DFT results

GGA-PBEsol run on V4Au2CN in P-3m1 finished: compression modulus = 220 GPa
r²SCAN run on Ba6HfO8 in Fm-3m finished: formation energy = -3.00 eV/atom
SevenNet-0 (machine-learned potential) run on InGa2AlAs4 in Pmm2, +1.6% biaxial strain in the (100) plane finished: wavenumber of the lowest-lying optical phonon at the Brillouin zone centre (negative if imaginary) = 52.11 1/cm
HSE run on In4GaP2Sb3 in R3m, +2% biaxial strain in the (0001) plane, other dimensions held finished: theoretical VBM–CBM gap = 0.00 eV
PET-OMat-S+D3(BJ) (machine-learned potential) run on HgPbSe2 in Cm, at 4 GPa finished: volume = 25.9 A^3/atom
GGA-PBEsol run on HfNb2Ti3N6 in P312 finished: formation energy = -1.43 eV/atom
r²SCAN run on BaTiP₂S₈ in P3̄, +4.5% biaxial strain parallel to (0001) finished: strain energy = 22.00 meV atom⁻¹, mean in-plane normal stress in the tension-positive convention = 3.235 GPa
PET-MAD-S 1.6 (machine-learned potential) run on InGaAlN₃ in Cmc2₁ finished: formation energy = -0.78 eV/atom
r2SCAN0 run on CaSnTe₂ in P4/mmm finished: theoretical VBM–CBM gap = 1.28 eV
r2SCAN+D4 run on ordered Al₀.₅In₀.₅O in I4mm, [110] axis strained uniaxially by -1% finished: static dielectric constant ε_0 = 9.1
GGA-PBEsol run on ordered In₀.₁₂₅Ga₀.₅Al₀.₃₇₅Sb in R3m finished: volume = 29.5 A^3/atom
GGA-PBEsol run on strontium aluminum tantalate in C2/m finished: ⟨d⟩ from the Al site to its 6 NNs = 1.910 Å